{"formula": "trigonal dititanium nitride", "sg": "P-3m1, #164", "xc": "r²SCAN", "volume dependence of the magnetic moment, ∂ln m/∂ln V": -0.13, "incompressibility K [GPa]": 184}